Computed values

Compound, Symmetry, System, Method, Remark, Result
β-silicon nitride, -, "substitutional S impurity at the N site, N 2c site on the threefold axis, -1 charge state", PBEsol (partly with r2SCAN force constants) + T-matrix, not checked against measurements; the defect's scattering is probably a little low; a charged defect's resonance can depend on the cell's size; this method makes the pure crystal's conductivity far too high, "lowest resonance frequency in phonon scattering from the phase shifts, including broad resonances 4.8 THz"
alpha-alumina, -, "interstitial Mo, charge +2, spin 1, about S6 symmetry, nucleus: Al with 6 O at 1.79 to 2.13 Å, 2.3 Å from the atom with the most spin, mean of 2 alike", r2SCAN on HSE06 geometries, -, ²⁷Al CQ -7.63 MHz; ∫(ρ↑ − ρ↓) dV over the atom's Voronoi cell -0.004 electrons
zinc-blende SiGe, F-43m, "Ag on Si's site, an ordered alloy, charge +1, spin 1, about Cs symmetry, nucleus: Si with 4 Ge at 2.37 to 2.40 Å, 4.72 Å from the atom with the most spin, mean of 2 alike", DD-PBE0 on HSE06 geometries, -, ∫(ρ↑ − ρ↓) dV over the atom's Voronoi cell 0.037 electrons
HfB2, P6/mmm, Li migration by the interstitial mechanism, optB86b-vdW on r2SCAN geometries, not checked against measurements; may not be converged with the cell's size, "formation energy of the highest transition state for Li migration, referenced to bulk Li 7.32 eV"